r2SCAN+rVV10 predicts that F-43m AlAs (100) deposited on R-3 La4Ti3O12 (10-14) has a work of separation (WoS) of 1.66 J m-2, a shortest nearest-neighbour distance across the interface of 1.74 Å and an interface dipole barrier of 2.84 eV.

r2SCAN+rVV10 gives Na(110) on MoSi2(001) (molybdenum disilicide structure) an interfacial cleavage energy of 1.46 J m-2, a work of adhesion (capped at twice the metal surface energy) of 0.53 J m-2, an angle of contact of 0 degrees and a film–substrate separation of 2.13 Å.

r2SCAN+rVV10 predicts that P4/mmm Sr2Nb5O9 (001) deposited on P4_2/mnm GeO2 (100) (remark: this method failed a lab check: work of separation) has a work of separation (WoS) of 1.55 J m-2.

r2SCAN+rVV10 predicts that P2_13 PtAl (111) deposited on I4_1/amd ZrSiO4 (100) (remark: this method failed a lab check: work of separation) has a work of separation (WoS) of 1.37 J m-2.